At the level of a mean-field microkinetic model on rev-vdW-DF2 (worse than guessing on published processes), thermal ALD of Ni on Ni(111) from Ni(dmap)2, then H2O (doses: 10 Pa for 2 s then 100 Pa for 10 s, with 5 s purges, dmap: 1-dimethylamino-2-propoxide) (remark: this model missed its lab check; may miss an oxide, with no Hubbard U; the model has no sink for the precursor's carbon, so any that stays limits growth; unlimited, CVD-like growth from an endless supply of gas, with solid C favoured) shows a net growth per cycle (GPC) of Ni at 400 °C of 66 atoms/nm².
At the level of a mean-field microkinetic model on r2SCAN+rVV10//rev-vdW-DF2 (worse than guessing on published processes), thermal atomic layer deposition of NiSi on the Ni/Si-terminated NiSi(010) surface (axes b < a < c) using Ni(CO)4, followed by SiHCl3 and then H2 (doses: 10 Pa for 2 s then 100 Pa for 10 s then 100 Pa for 10 s, with 5 s purges) (remark: this model missed its lab check; growth from the precursor alone may be false; the model has no sink for the precursor's carbon, so any that stays limits growth; saturation is unsure, as dense layers rebuild the surface; unlimited, CVD-like growth from an endless supply of gas, off the film's composition, with solid C favoured; the outcome rests on a by-product's vapour pressure, which is very unsure) shows a net growth per cycle (GPC) of Ni at 400 °C of 14000 atoms/nm² and a net growth per cycle (GPC) of Si at 400 °C of 4.9 atoms/nm².